partially F-exchanged Cl–Si(100)-(2×1), one Cl per dimer atom before 6.8 exchanges of Cl for F per nm², one impact of a neutral 25 eV Ar atom, incident along the normal, on a line that passes 1.31 Å from Si 2.5 Å below the top and 0.63 Å from Si 3.8 Å below the top, slab at 0 K
functional: r²SCAN molecular dynamics
remark: not checked against measurements; not converged with the k-mesh; one trajectory, not a mean
relaxed depth of the Ar that stays (below the host's highest atom, negative above it): 2.7 Å
distance from the Ar that stays to the nearest Si atom (after relaxing): 2.87 Å
number of the slab's bonds left broken (between the atoms that remain, after relaxing): 2
number of new bonds in the slab (between the atoms that remain, after relaxing): 2